| crystal | system | theory | Bader charge of Cl (ground state) [e] | Bader charge of Cl (with the core hole, counting its charge) [e] | adsorbate's gain of Bader electrons with the core hole (which overstates the charge transfer) | range of the initial-state Cl 2p3/2 shifts over the like atoms (highest less lowest) [eV] |
|---|---|---|---|---|---|---|
| α-cristobalite SiO2(101) with 4.9 F per nm² | Cl atom (bonded to Al; one of 3 alike) of intact adsorbed AlCl3, coverage 0.61 per nm² | r2SCAN on r2SCAN+rVV10 geometries | -0.79 | 0.04 | 0.05 | 0.24 |